Simulation summary

## (121)-oriented Pd4Tm3Ge4 surface (space group Immm)
RPBE results
adsorption energy of H by RPBE: -0.23 eV

## Sb2S6O21 (space group P-1)
HSE06+D3 results
net magnetic moment: 0.0 μB/atom

## Al3Hf4C6 (space group P63/mmc)
r2SCAN meta-GGA results
shear modulus: 178 GPa
Young's modulus: 419 GPa

## ZrB12 (space group Fm-3m)
r2SCAN meta-GGA results
density: 3.63 g/cm³
energy above competing phases: 17 meV/atom
cohesive energy: 6.38 eV/atom
states at Fermi level: 0.10 per eV per atom
lab value: density 3.63 g/cm³ (cubic)

## PdMo (space group Pmma)
r2SCAN meta-GGA results
net magnetic moment: 0.0 μB/atom

## NdFe3B4O12 (space group R32)
r2SCAN+U results
remark: 4f moments left out
largest atomic moment: 4.03 μB
magnetisation: 0.00 T
lead of parallel spins over the best other order: -20 meV per magnetic atom

## (100)-oriented In2HgO4 surface (space group Fd-3m)
r2SCAN meta-GGA results
ionization energy: 6.0 eV

## (11-2)-oriented MgBa3Si2O8 surface (space group C2/c)
r2SCAN meta-GGA results
surface energy: 0.9 J/m2